Compound  Symmetry  System  Functional  Remark  Result
Ti2TaZn  P4/mmm  (110) surface, 9.1 Å film  DFT (r2SCAN)  doubtful: the cells may differ in a second way, such as a distortion that only some of them made, so their differences needn't come from the stated change  surface energy σ 2.10 J m⁻²
BaAuAl<sub>6</sub>  P4/mmm  Al<sub>i</sub>[0], 32 atoms per supercell  vdW-DF-cx  -  mean density of states in a window of roughly ±0.4 eV centred on E<sub>F</sub> 0.281 states/eV per atom
IrAg<sub>2</sub>Zn<sub>8</sub>  Immm  -  r²SCAN+SOC  -  mean density of states in a window of roughly ±0.4 eV centred on E<sub>F</sub> 0.253 states/eV per atom
BaHfS<sub>3</sub>  Cmcm  -  DFT (PBEsol)  -  volume 25.4 Å³ per atom
LuBiO<sub>4</sub>  C2/c  V<sub>Lu</sub>[0], 24 atoms per supercell  HISS  -  calculated widest gap in the density of states around E<sub>F</sub> 1.990 eV; calculated occupied-unoccupied gap 1.990 eV; total spin magnetic moment of the cell 3 μ_B; maximum site-projected spin moment 0.884 μ_B
Ti<sub>3</sub>Cu<sub>4</sub>  I4/mmm  Cd<sub>Ti</sub> (10-fold site), 1 out of 15  r²SCAN+rVV10  -  substitutional energy 0.87 eV
AuCuF<sub>6</sub>  P2<sub>1</sub>/c  -  SevenNet-0 (machine-learned potential)  -  G<sub>H</sub> 10.55 GPa; VRH-averaged elastic modulus E 27.97 GPa; Hill-averaged Poisson ratio 0.326; polycrystalline longitudinal sound velocity 2.672 km s⁻¹; shear sound speed (polycrystalline) 1.358 km s⁻¹; θ<sub>D</sub> from the mean sound velocity 189.8 K
MgScZr  P4/nmm  -  PET-OMat-S (machine-learned potential)  -  formation energy per atom -0.03 eV/atom